DFT results

A (110) film of CaLa4Au5 (about 10 Å thick ({110} on the underlying cubic axes), with Li for the outermost Ca) was studied in HSE06 hybrid DFT (remark: doubtful: this k-mesh is coarse for a metal), where its work function φ equals 2.8 eV.

The (100) surface of AgNi2GaF8 (Cmmm) (10.0 Å film) was studied in HISS, where its magnetic moment equals 0.3 Bohr magnetons per atom.

Within DFT-LDA, a neutral barium-on-bismuth antisite defect in BaAu3Bi3 (P6_3/m) (28-atom supercell) is found to have a density of states N(E) averaged over approximately EF ± 0.4 eV of 0.391 states/eV per atom.

The (001) face of HoCoGe2 (Cmcm) (4.1 Å slab) was studied in DFT (PBEsol) (remark: doubtful), where its density of states N(E) averaged over approximately EF ± 0.2 eV equals 2.148 states/eV per atom and its degree of spin polarisation around EF equals -60.60 %.

Within DFT-LDA, Sc3SiN (P4/mbm) is found to have a density of states N(E) averaged over approximately EF ± 0.2 eV of 0.869 states/eV per atom.

The (110) surface of SrMg2Bi2 (C2/m) (9.0 Å film) was studied in DFT-LDA (remark: doubtful: it includes the strain energy of another functional's geometry), where its specific surface energy equals 0.5 J m-2.

Within rev-vdW-DF2, neutral interstitial mercury in HgZnSe2 (P3m1) (48-atom supercell) is found to have a calculated HOMO-LUMO gap of 0.063 eV.

Within DFT (PBEsol), a (110) thin film of MgLaYAl (thickness ≈ 8 Å, Ce substituted for the outermost La) (remark: doubtful) is found to have a density of states N(E) averaged over approximately EF ± 0.2 eV of 2.220 states/eV per atom.

Ti3IrCo2 (P4/mmm) was studied in HSE06 hybrid DFT, where its density of states N(E) averaged over approximately EF ± 0.2 eV equals 0.420 states/eV per atom, its degree of spin polarisation around EF equals 61.06 % and its maximum spin magnetic moment on a single atom equals 1.738 Bohr magnetons.

A (110) thin film of TaAuAg (thickness ≈ 8 Å, Cd substituted for the outermost Ag) was studied in DFT (PBEsol), where its work function φ equals 4.6 eV.

Antimony at the silicon position (4-fold site) in Si5C3 (I-42m) (2.5% Sb-doped) was studied in WC, where its calculated HOMO-LUMO gap equals 0.000 eV.

O substituting for N in La3ZnN (R-3c) (1 in 6) was studied in HSE06 hybrid DFT (remark: doubtful: it includes the strain energy of another functional's geometry), where its ΔE_sub equals -2.8 eV.

V2Co5Ni (I4/mmm) was studied in PBEsol+DMFT, where its highest long-lived on-site d-electron moment in the paramagnetic (PM) phase equals 0.269 Bohr magnetons, its max. d-shell μ_inst equals 1.861 Bohr magnetons and its QP mass enhancement equals 1.563.

Within r2SCAN meta-GGA, a neutral Cl interstitial in CsRbK2Cl4 (P2/m) (32-atom cell) is found to have a maximum atomic displacement in the host lattice of 0.539 angstrom.

chalcopyrite zinc silicon arsenide (I-42d) was studied in GLLB-SC, where its direction-averaged hole mass mh (harmonic mean) equals 0.201 mₑ.

Within DFT (PBEsol), a neutral tin-on-aluminum antisite defect (site 2 of 2) in Hf12Al3Sn (P4/mmm) (32-atom supercell) is found to have a density of states N(E) averaged over approximately EF ± 0.4 eV of 0.858 states/eV per atom.